Ga3AlN4 [P-43m], +0.8% uniaxial strain along [001]
functional: DFT (PBEsol)
V/N: 11.2 Å³/atom

HfO8TiZr2 [P-42m, #111], under biaxial strain of -0.5% in the (100) plane
functional: DFT (PBEsol)
V/N: 10.6 Å³/atom